Computed values

| Formula | Symmetry | System | Functional | Result | measured |
|---|---|---|---|---|---|
| InAu | R-3m | - | revPBE | density of states N(E) averaged over approximately EF ± 0.2 eV 0.358 states/eV per atom; Fermi-surface average of vF 12.71 10⁵ m/s | - |
| fcc silver | - | - | AM05 | theoretical band gap Eg 0.00 eV | band gap = 0 eV (a metal, no gap) |
| Al2CuIrSc4 | R-3m | +1% biaxial (0001) strain at constant perpendicular cell length | PBE | average nearest-neighbor distance 2.862 angstrom; minimum first-shell distance around Sc 2.836 angstrom; longest Sc bond length in the first coordination shell 2.911 angstrom | - |
| NaK2Cl3 | P-3m1 | -2.4% (0001) biaxial strain | r2SCAN+D3(BJ) | theoretical minimum direct band gap 5.945 eV | - |